Calculated properties

DSH predicts that a neutral N-site vacancy in Al2InNP2 (space group I-4m2, #119) (supercell size: 30 atoms) has a theoretical maximum bandgap in the neighbourhood of the Fermi energy of 0.712 eV and a theoretical energy gap between occupied and unoccupied states of 0.000 eV.

HSEsol predicts that B4PAs2Sb (space group Pmm2, #25) has a theoretical maximum bandgap in the neighbourhood of the Fermi energy of 1.172 eV and a theoretical energy gap between occupied and unoccupied states of 1.172 eV.

HSE06 predicts that a neutral Al-site vacancy (site 2 of 3) in ordered In0.2Ga0.2Al0.6N (space group Cm, #8) (supercell size: 30 atoms) has a theoretical maximum bandgap in the neighbourhood of the Fermi energy of 1.211 eV, a theoretical energy gap between occupied and unoccupied states of 0.773 eV, a net spin magnetic moment per cell of 3 μ_B and a largest local spin magnetic moment μ_spin of 0.592 μ_B.

r2SCAN gives ordered Mg0.25Cd0.75Po (space group I-42m, #121) a theoretical maximum bandgap in the neighbourhood of the Fermi energy of 0.335 eV and a theoretical energy gap between occupied and unoccupied states of 0.335 eV.